Simulation summary

When Ru_2/SiO2(101) (α-cristobalite, 4.9 NH2 nm⁻²) (most stable configuration found, no reaction with the surface) is calculated with rev-vdW-DF2 (remark: the same calculation in r2SCAN+rVV10 missed its lab check; the surface is metastable, as it has a lower form), the energy per atom above the bulk-metal reference is 4.18 eV and the binding energy per atom relative to free atoms (positive = bound) is 2.98 eV.
When a 2-atom Ru cluster on β-Si3N4(10-10) with 4.5 NH2 and 4.5 NH per nm² (lowest form found, unreacted with the surface) is calculated with rev-vdW-DF2 (remark: the same calculation in r2SCAN+rVV10 missed its lab check; a lower flat form between the capping groups may have been missed), the energy per atom above the bulk-metal reference is 4.13 eV and the binding energy per atom relative to free atoms (positive = bound) is 3.03 eV.
When Mo_2/Si(100)-(2×1) with each dimer capped by one OH and one H, all OH groups lying along one side of the row (most stable isomer identified, with any surface reaction) is calculated with rev-vdW-DF2 (remark: the same calculation in r2SCAN+rVV10 missed its lab check; an atom lies within the surface; it reacts with the surface, and a lower structure may well be missing), the energy per atom above the bulk-metal reference is 2.65 eV and the binding energy per atom relative to free atoms (positive = bound) is 4.11 eV.
When 2-atom Ir cluster on a free-standing MoS2 monolayer with 1/16 of the top-layer S atoms removed (most stable configuration found, no reaction with the surface) is calculated with r2SCAN+rVV10 (remark: this method missed its lab check), the energy per atom above the bulk-metal reference is 2.54 eV and the binding energy per atom relative to free atoms (positive = bound) is 5.03 eV.
When Co_2 on clean monoclinic HfO2(-111) (most stable configuration found, no reaction with the surface) is calculated with rev-vdW-DF2 (remark: the same calculation in r2SCAN+rVV10 missed its lab check), the energy per atom above the bulk-metal reference is 2.47 eV and the binding energy per atom relative to free atoms (positive = bound) is 2.70 eV.
We ran PBEsol on Rh_6/RuO2(110) (clean surface) (most stable configuration found, no reaction with the surface) (remark: the same calculation in r2SCAN+rVV10 missed its lab check; the slab's magnetism may be an artefact) and found that its energy per atom above the bulk-metal reference is 1.49 eV, its binding energy per atom relative to free atoms (positive = bound) is 5.18 eV, its splitting energy into 4-atom + 2-atom adsorbed clusters is 1.59 eV and its splitting energy into 3-atom + 3-atom adsorbed clusters is 2.34 eV.
When Ru_6/IrO2(110) (clean surface) (most stable configuration found, no reaction with the surface) is calculated with PBEsol (remark: the same calculation in r2SCAN+rVV10 missed its lab check; the thin slab distorts), the energy per atom above the bulk-metal reference is 1.40 eV, the binding energy per atom relative to free atoms (positive = bound) is 6.37 eV, the splitting energy into 4-atom + 2-atom adsorbed clusters is 1.97 eV and the splitting energy into 3-atom + 3-atom adsorbed clusters is 3.43 eV.
When a 3-atom Cu cluster on TiN(111), with a full layer of O in the places of the next N, and H on one O in three (most stable configuration found, no reaction with the surface) is calculated with RPBE (remark: the same calculation in r2SCAN+rVV10 missed its lab check; an idealized termination), the energy per atom above the bulk-metal reference is 1.42 eV and the binding energy per atom relative to free atoms (positive = bound) is 1.62 eV.
When Co_6/GaN(10-10) (clean surface) (most stable configuration found, no reaction with the surface) is calculated with r2SCAN+rVV10 (remark: this method missed its lab check; the flat form isn't level; the reference is hcp Co, though this method puts fcc lower), the energy per atom above the bulk-metal reference is 1.33 eV.
When 4-atom cobalt cluster on the (111) surface of copper (most stable configuration found, no reaction with the surface) is calculated with r2SCAN+rVV10 (remark: this method missed its lab check; the reference is hcp Co, though this method puts fcc lower), the energy per atom above the bulk-metal reference is 1.29 eV.
When a 6-atom Rh cluster on Pt(111) (lowest form found, unreacted with the surface) is calculated with r2SCAN+rVV10 (remark: this method missed its lab check; the program warned about an electronic state; its magnetic state differs between methods), the energy per atom above the bulk-metal reference is 0.88 eV, the binding energy per atom relative to free atoms (positive = bound) is 4.90 eV, the splitting energy into 4-atom + 2-atom adsorbed clusters is 1.25 eV and the splitting energy into 3-atom + 3-atom adsorbed clusters is 1.13 eV.
When a 2-atom Mo cluster on bare Si0.5Ge0.5(100), with buckled dimers (p(2×2)) (most stable configuration found, no reaction with the surface) is calculated with PBEsol (remark: the same calculation in r2SCAN+rVV10 missed its lab check; an atom lies within the surface; rests on an intact structure that is metastable against reacting with the surface), the energy per atom above the bulk-metal reference is 1.71 eV and the binding energy per atom relative to free atoms (positive = bound) is 5.41 eV.